r2SCAN+rVV10 gives bilayer PdTe a normal stiffness of 157.3 GPa/nm, a shear stiffness of 46.3 GPa/nm and a gap between the layers' outermost nuclei of 2.611 Å. r2SCAN+rVV10 predicts that bilayer GeBi₂Te₄ has a normal stiffness of 31.3 GPa/nm, a shear stiffness of 13.9 GPa/nm and a gap between the layers' outermost nuclei of 3.012 Å. r2SCAN+rVV10 predicts that bilayer Mo6AgTe6 has a normal stiffness of 43.5 GPa/nm, a shear stiffness of 18.5 GPa/nm and a gap between the layers' outermost nuclei of 1.443 Å. r2SCAN+rVV10 predicts that bilayer ZnC₄H₂O₄(H₂O)₂ (remark: this method failed a lab check: normal stiffness) has a normal stiffness of 114.7 GPa/nm. r2SCAN+rVV10 gives bilayer MnPS4 a normal stiffness of 47.1 GPa/nm, a shear stiffness of 16.9 GPa/nm and a gap between the layers' outermost nuclei of 2.222 Å.